Crystal & Case & Functional & Remark & E$_B$ of occupied level 17 (numbered from the HOMO, degenerate levels grouped) [eV] & E$_B$ of occupied level 18 (numbered from the HOMO, degenerate levels grouped) [eV] & E$_B$ of occupied level 19 (numbered from the HOMO, degenerate levels grouped) [eV] & E$_B$ of occupied level 20 (numbered from the HOMO, degenerate levels grouped) [eV] & E$_B$ of occupied level 21 (numbered from the HOMO, degenerate levels grouped) [eV] & E$_B$ of occupied level 22 (numbered from the HOMO, degenerate levels grouped) [eV] \\
\hline
gaseous Hacnac & name: 4-methylamino-3-penten-2-one & G0W0@ωB97X-D3(BJ)//ωB97X-D3(BJ) & not checked against measurements & 21.9 & 23.2 & 23.6 & 24.9 & 29.1 & 30.8 \\